First-principles data

Within LAK, RuNiAl<sub>2</sub> intermetallic (No. 123) is found to have a formation energy of -0.73 eV/atom.
Within SevenNet-l3i5 (machine-learned potential), Cu2InAlSe4 (P-3m1) is found to have a formation energy of -0.35 eV/atom.
SnGeC<sub>14</sub> (No. 44) was studied in GGA-PBE, where its formation energy equals 0.99 eV/atom.
Within PET-OMat-S (machine-learned potential), Mn<sub>3</sub>Co<sub>2</sub>Ni intermetallic (No. 65) is found to have a formation energy of -0.06 eV/atom.
InGa<sub>4</sub>As<sub>2</sub>Sb<sub>3</sub> (No. 160) was studied in DFT-LDA (remark: doubtful: it includes the strain energy of another functional's geometry), where its formation energy equals -0.16 eV/atom.
VMoS<sub>2</sub>Te<sub>2</sub> (No. 187) was studied in DFT-LDA, where its formation energy equals -0.63 eV/atom.
HfSc<sub>3</sub> intermetallic (No. 187) was studied in DFT-LDA, where its formation energy equals 0.01 eV/atom.
Mn<sub>6</sub>FePd intermetallic (No. 200) was studied in GGA-PBEsol (remark: not the ground state; doubtful: it includes the strain energy of another functional's geometry), where its formation energy equals 0.15 eV/atom.
the cadmium lead tin sulfide Cd<sub>2</sub>PbSnS<sub>4</sub> (No. 65) was studied in r²SCAN, where its formation energy equals -0.59 eV/atom.
the strontium vanadium nitride SrVN<sub>2</sub> (No. 14) was studied in vdW-DF-cx (remark: doubtful), where its formation energy equals -1.52 eV/atom.
Within PW91, the gallium aluminum nitride Ga<sub>2</sub>AlN<sub>3</sub> (No. 186) (remark: doubtful: it includes the strain energy of another functional's geometry) is found to have a formation energy of -0.71 eV/atom.
Within GGA-PBEsol, PbHfO<sub>3</sub> (lead hafnate) (No. 38) is found to have a formation energy of -2.66 eV/atom.